First-principles data

BaTa2O6 in Pmma; r2SCAN; quadrupole coupling size (Ta): 1341 MHz; highest NQR line (Ta): 283 MHz
La5YIn6 in Immm; r2SCAN; bulk modulus: 53 GPa
CsCuCrTeSe2 in P2_1/m; r2SCAN+rVV10; electrons per atom (filled shells, Cs 5p): 6.0; band centre from the Fermi level (filled shells, Cs 5p): -8.92 eV; electrons per atom (filled shells, Cu 3d): 9.7; band centre from the Fermi level (filled shells, Cu 3d): -2.63 eV; electrons per atom (filled shells, Cr 3d): 4.8; band centre from the Fermi level (filled shells, Cr 3d): -2.08 eV
Ni3RhSi4 in Pm; r2SCAN; plasma frequency: 4.24 eV; rms Fermi velocity: 5.93 ×10⁵ m/s; resistivity times mean free path: 16.9 ×10⁻¹⁶ Ω m²; lowest plasma frequency: 2.97 eV; highest plasma frequency: 4.76 eV; resistivity times mean free path along best axis: 13.0 ×10⁻¹⁶ Ω m²
Sr2Au4SnSb3 in P-4m2; r2SCAN+rVV10; reflectance (450 nm): 47 %; reflectance (550 nm): 50 %; reflectance (633 nm): 47 %; reflectance (650 nm): 46 %
La6NiRuIn2 in R-3; r2SCAN; electrons per atom (filled shells, Ru 4d): 7.4; band centre from the Fermi level (filled shells, Ru 4d): -2.72 eV; electrons per atom (filled shells, In 5s): 1.3; band centre from the Fermi level (filled shells, In 5s): -4.98 eV; electrons per atom (filled shells, In 5p): 2.4; band centre from the Fermi level (filled shells, In 5p): -0.92 eV
KCdSbCl6 in P312; r2SCAN+rVV10; quadrupole coupling size (Cl): 17.7 MHz; highest NQR line (Cl): 9.76 MHz
Fe2CoPt8 in C2/m; r2SCAN; mean Bader charge (Fe): 0.96 e; mean Bader charge (Co): 0.74 e; mean Bader charge (Pt): -0.33 e
NbSe3 in P2_1/m; r2SCAN+rVV10; elastic constant (C46): 12.8 GPa
AgCu2NiCl6 in R-3; r2SCAN+U; volume: 21.1 Å³ per atom
CaLa2PtO6 in P2_1/c; r2SCAN; gap slope with pressure: 21.3 meV/GPa; computed gap slope with log volume: -3.24 eV; computed least direct gap slope with log volume: -3.49 eV; hydrostatic bulk modulus: 152 GPa
Cs2Zn2F7 in Cmmm; r2SCAN; nearest neighbours (Zn–F): 1.84 Å; nearest neighbours (Cs–F): 3.07 Å